First-principles data

[HSE06-D3(BJ)//r2SCAN+rVV10 with a CCSD(T) cluster correction] 2×1-reconstructed Si(001) with rebonded SB steps, otherwise H-terminated, reaction SiH2Cl2(g) → SiH2Cl* + Cl* (dissociative adsorption) at the two atoms of the upper terrace's last dimer (bare Si and bare Si), 4.73 nm² surface cell (remark: not checked against measurements): E_ads before reaction (negative = bound) = -0.31 eV, reaction energy from separated reactants to product = -2.24 eV
[ωB97M-V//r2SCAN+rVV10] F-covered α-cristobalite SiO2(101), 4.9 F per nm², ligand transfer F* + Si(CH3)4 → CH3* + SiF(CH3)3, which hands CH3 to a top Si atom (originally bonded to 3 O and 1 F), 1.63 nm² surface cell (remark: not checked against measurements): E_ads before reaction (negative = bound) = -0.37 eV, reaction energy ΔE = E(separated products) − E(separated reactants) = -0.30 eV, reaction energy before product desorption, relative to the separated reactants = -0.67 eV, E_des(product) = 0.38 eV